First-principles data

- LiNaK2SSe (Pmm2), +1% biaxial strain in the (100) plane, other dimensions held: HSE06 calculated band gap 3.42 eV
- Hg3Cd2S3Se2 (Imm2), +1.2% biaxial strain in the (001) plane: Stillinger-Weber (force field) lowest optical phonon at the zone centre (negative if imaginary) 43.78 cm⁻¹
- HfCuLiBr6 (R3), +2.25% shear strain between [1-100] and [0001]: HSE06+D3(BJ) lowest optical phonon at the zone centre (negative if imaginary) 41.98 cm⁻¹
- AlCuNb (P63/mmc): r²SCAN formation energy -0.22 eV/atom